DFT results

Compound	Case	Method	Remark	Bond dissociation energy (BDE) at 0 K [eV]
gas-phase dissociation BH2(NEt2) → BH(NEt2) + H	-	PBE0-D3(BJ)//ωB97X-D3(BJ)	not checked against measurements	4.33
gas-phase dissociation GeHMeCl2 → GeMeCl2 + H	-	B2GP-PLYP-D3(BJ)//ωB97X-D3(BJ)	not checked against measurements	3.35
gas-phase dissociation MoCpH2 → MoH2 + Cp	-	CCSD(T)//ωB97X-D3(BJ)	not checked against measurements	3.60
the gas-phase dissociation SiH2(NCMe) → SiH2 + MeCN	NCMe: acetonitrile	PBE0-D3(BJ)//ωB97X-D3(BJ)	not checked against measurements	1.08
gas-phase dissociation AlCl2(OEt) → AlCl(OEt) + Cl	-	CCSD(T)//ωB97X-D3(BJ)	not checked against measurements	5.04
the gas-phase dissociation BCl3(SMe2) → BCl2(SMe2) + Cl	-	PBE0-D3(BJ)//ωB97X-D3(BJ)	not checked against measurements	4.62
the gas-phase dissociation Ru(dmbd)(CO)2 → Ru(CO)2 + dmbd	dmbd: 2,3-dimethylbutadiene	ωB97M-V//ωB97X-D3(BJ)	not checked against measurements	2.75
the gas-phase dissociation Ti(OMe)4(OH2) → Ti(OMe)3(OH2) + OCH3	-	B2GP-PLYP-D3(BJ)//ωB97X-D3(BJ)	not checked against measurements	4.07